Computed values

Calculations on PaCs2I4Br2 (C2/m) with r2SCAN+rVV10 yield an absolute value of eQV_zz/h at the iodine nucleus of 195 MHz, a position of the highest-frequency peak in the iodine NQR spectrum of 55.7 MHz, a zz component of the Br electric-field-gradient tensor in its principal axis system of 6.48 ×10²¹ V/m², a quadrupole asymmetry parameter for bromine of 0.74, an absolute value of eQV_zz/h at the bromine nucleus of 48.4 MHz and a position of the highest-frequency peak in the bromine NQR spectrum of 26.3 MHz.
Calculations on Sr10Si10O (Immm) with r2SCAN meta-GGA yield an incompressibility of 49 GPa.
Calculations on La5Bi4As (I4/mmm) with r2SCAN+rVV10 yield a solar absorptance of an opaque sample of 61 %, a visible light transmittance of a 10 nm film of 38 %, a hyperbolic spectral bandwidth Δ(ħω) of 0.00 eV and an avg. Im ε_inter for λ from 800 to 2500 nm of 11.
With GW (G0W0@r2SCAN), we obtain for BiBa3N (P63/mmc) a calculated minimum direct band gap of 1.42 eV, a Z_VBM of 0.74, a QP renormalization factor Z_CBM of 0.77, a calculated fundamental gap including spin–orbit effects of 1.09 eV and a calculated direct band gap with SOC of 1.09 eV.
With r2SCAN meta-GGA, we obtain for Mn2MoNb3 (P4/mmm) an unscreened plasma frequency of 3.67 eV, a vF,rms of 3.86 ×10⁵ m/s, a ρλ of 15.4 ×10⁻¹⁶ Ω m², a ħω_p,min of 1.87 eV, a largest intraband plasma frequency of 4.29 eV and a product of resistivity and electron mean free path along the most favourable axis of 11.3 ×10⁻¹⁶ Ω m².
With r2SCAN+U+rVV10, we obtain for Mn2P4O13 (C2/c) a closest P–O contact distance of 1.48 Å and a closest Mn–O contact distance of 1.88 Å.
Calculations on Mg3ScY2 (P4/mmm) with r2SCAN meta-GGA yield a ⟨V_Bader⟩(Y) of 23.5 Å^3, a ⟨V_Bader⟩(Sc) of 19.3 Å^3 and a ⟨V_Bader⟩(Mg) of 30.4 Å^3.
With r2SCAN+U, we obtain for Al4NiZnO8 (R3m) a ΔE_hull of 31 meV per atom and a theoretical density of 4.52 g/cm³.
With r2SCAN meta-GGA, we obtain for Be3ZnKF9 (P-6c2) a band gap pressure coefficient of 17.4 meV/GPa, a calculated volume deformation potential of the band gap aV of -0.93 eV, a calculated direct band gap deformation potential ∂Eg,dir/∂ln V of -0.92 eV and a hydrostatic bulk modulus of 53.3 GPa.
With r2SCAN+U shifted to the HSE06 gap, we obtain for VMg14CaO16 (P4/mmm) a zero-frequency electronic refractive index of 1.75, a high-frequency dielectric constant of 3.05, a RI at 589 nm of 1.77, an optical birefringence (λ → ∞) of 0.012, a birefringence (λ = 589 nm) of 0.014 and a Vd of 54.
Calculations on Ca2ScPt4Ga3 (P-4m2) with r2SCAN meta-GGA yield a formation energy from the elements of -1.02 eV atom⁻¹.
With r2SCAN+rVV10, we obtain for AuGa4Te7 (Pmn21) a ⟨q_Bader⟩(Au) of -0.24 e, a ⟨q_Bader⟩(Ga) of 0.66 e and a ⟨q_Bader⟩(Te) of -0.34 e.
With r2SCAN meta-GGA, we obtain for Be12Mn (I4/mmm) an unscreened plasma frequency of 4.16 eV, a vF,rms of 5.47 ×10⁵ m/s, a ρλ of 17.5 ×10⁻¹⁶ Ω m², a ħω_p,min of 3.75 eV, a largest intraband plasma frequency of 4.88 eV and a product of resistivity and electron mean free path along the most favourable axis of 12.9 ×10⁻¹⁶ Ω m².
With r2SCAN+rVV10, we obtain for HfTe6Cl6 (Pbcm) a ⟨q_Bader⟩(Hf) of 2.49 e, a ⟨q_Bader⟩(Te) of 0.26 e and a ⟨q_Bader⟩(Cl) of -0.68 e.
Calculations on AlFe4Sc (F-43m) with r2SCAN meta-GGA yield a volume-normalized absorption cross section of a small nanosphere in water (400–700 nm) of 16 μm²/μm³ and a volume-normalized absorption cross section of a small nanosphere in water (700–1350 nm) of 5.1 μm²/μm³.
With r2SCAN meta-GGA, we obtain for Ni3ZnGa2 (P4/mmm) a spectral reflectance R(λ) at 450 nm of 38 %, a spectral reflectance R(λ) at 550 nm of 43 %, a spectral reflectance R(λ) at 633 nm of 50 % and a spectral reflectance R(λ) at 650 nm of 52 %.